DFT results

At the r²SCAN level, cubic Sr12Ag6In (Im-3) shows an ε_2^inter(0.5 eV) of 82, an ε_2^inter(0.75 eV) of 52, an ε_2^inter(1 eV) of 25, an ε_2^inter(1.25 eV) of 16, an ε_2^inter(1.5 eV) of 14 and an ε_2^inter(2 eV) of 11.

According to r²SCAN, NiRh4Cu (P4/mmm) has a reflectance at 450 nm of 73 %, a reflectance at 550 nm of 74 %, a reflectance at 633 nm of 76 % and a reflectance at 650 nm of 77 %.